Calculations on an In substitutional on Sn (In_Sn) (site 3 of 4) in SnGeSi [Pmm2, orthorhombic] (with 12.5% indium) with r2SCAN yield a cell parameter a of 4.063 angstrom, a cell parameter along the b axis of 4.176 angstrom, a lattice constant c of 18.03 angstrom, a ⟨dNN⟩ (dopant site, 4-fold coordination) of 2.701 angstrom and a relative change in volume per atom of -0.174 %.
With r2SCAN+rVV10, we obtain for SnBiSbTe4 [R3m, rhombohedral] (remark: doubtful: it includes the strain energy of another functional's geometry) a formation energy per atom of -0.23 eV atom⁻¹.
Calculations on MgZnSnGeO6 [R3, rhombohedral] with PBE yield a cell parameter a of 5.192 angstrom, a lattice constant c of 14.07 angstrom, a density of 5.717 g/cc, an average nearest-neighbor distance of 1.974 angstrom, a mean Sn–neighbor distance (6 nearest neighbors) of 2.099 angstrom and a mean Ge–neighbor distance (6 nearest neighbors) of 1.946 angstrom.
With revPBE, we obtain for ZnCdGa4O8 [F-43m, cubic] (remark: doubtful: it includes the strain energy of another functional's geometry) a formation energy per atom of -1.52 eV atom⁻¹.
With PBE, we obtain for rock-salt VC an average DOS within approximately ±0.4 eV of the Fermi level of 0.568 states/eV per atom.
With PBEsol, we obtain for a P substitutional on Si (P_Si) (site 5 of 9) in GeSi9 [R3m, rhombohedral] (1 in every 36 substituted) a cell parameter a of 3.859 angstrom, a lattice constant c of 47.00 angstrom, a ⟨dNN⟩ (dopant site, 4-fold coordination) of 2.380 angstrom and a relative change in volume per atom of -0.474 %.
With PBEsol, we obtain for the (10-10) MoP surface [P63/mmc, hexagonal] (5.5 Å thick layer) an average nearest-neighbor distance of 2.396 angstrom, a geometric slab thickness excluding atomic radii of 4.687 angstrom and a smallest interatomic separation of 2.370 angstrom.
With PBE+D3(BJ), we obtain for a Ga substitutional on Zn (Ga_Zn) in ZnSn3O4 [I4mm, tetragonal] (1 in every 4 substituted) a net μ_spin per cell of 1 Bohr magnetons and a maximum site-projected spin moment of 0.109 Bohr magnetons.
With PBE+D3, we obtain for the (0001) hexagonal diamond Sn surface [P63/mmc, hexagonal] (d_slab = 15.4 Å, hydrogen termination) (remark: doubtful) an average DOS within approximately ±0.2 eV of the Fermi level of 0.025 states/eV per atom.
Calculations on the (100) surface of Ba2PdO3 [Immm] (9.7 Å film) with PBE yield a vacuum work function of 2.49 eV.
With r2SCAN, we obtain for the (010) surface of TiGeO4 [Cmmm] (13.0 Å film) a surface energy γ of 1.07 J m-2.
With PBE, we obtain for the (110) RuCoGa2 surface [P4/mmm, tetragonal] (6.2 Å thick layer) a total density of states (TDOS) at EF of 1.237 states/eV per atom.
With LDA, we obtain for ReW2O9 [P-3m1, trigonal] an average DOS within approximately ±0.4 eV of the Fermi level of 0.137 states/eV per atom.
Calculations on the (110) fcc Ti surface (7.2 Å thick layer) with PW91 yield a vacuum work function of 3.35 eV. As measured, Ti (P63/mmc) has a work function of 4.33 eV (clean surface in vacuum).
With r2SCAN, we obtain for a Hf substitutional on Ti (Hf_Ti) (next to 6 N) in Ti3CN2 [P-3m1, trigonal] (1 in every 12 substituted) a cell parameter a of 3.042 angstrom, a lattice constant c of 7.441 angstrom, a ⟨dNN⟩ (dopant site, 6-fold coordination) of 2.166 angstrom and a relative change in volume per atom of 2.063 %.
Calculations on a (001) slab of PdAg2 (approximately 9 Å thick, {110} in cubic notation, with copper replacing the outermost silver) with LDA yield a vacuum work function of 5.07 eV.